Formula, Symmetry, Method, Result
La₂Zn₂Al, C2/m, r²SCAN, number of 5d electrons per lanthanum atom in filled states 2.5; occupied La 5d band center relative to the Fermi level -1.60 eV; number of 4f electrons per lanthanum atom in filled states 0.1; occupied La 4f band center relative to the Fermi level -1.09 eV; number of 3d electrons per zinc atom in filled states 9.9; occupied Zn 3d band center relative to the Fermi level -7.21 eV
K₂IrO₄, C2/m, r²SCAN, number of 3p electrons per potassium atom in filled states 5.9; occupied K 3p band centre relative to the VBM -12.90 eV; number of 5d electrons per iridium atom in filled states 6.1; occupied Ir 5d band centre relative to the VBM -4.86 eV; number of 2p electrons per oxygen atom in filled states 4.9; occupied O 2p band centre relative to the VBM -3.26 eV
La2Au3As3, P63/mcm, r²SCAN+rVV10, number of 4s electrons per arsenic atom in filled states 1.6; occupied As 4s band center relative to the Fermi level -11.37 eV; number of 4p electrons per arsenic atom in filled states 3.9; occupied As 4p band center relative to the Fermi level -3.21 eV
CsCaBiI6, P312, r²SCAN+rVV10, number of 5p electrons per cesium atom in filled states 6.0; occupied Cs 5p band centre relative to the VBM -7.08 eV; number of 6s electrons per bismuth atom in filled states 2.0; occupied Bi 6s band centre relative to the VBM -9.87 eV; number of 6p electrons per bismuth atom in filled states 2.3; number of 5p electrons per iodine atom in filled states 5.5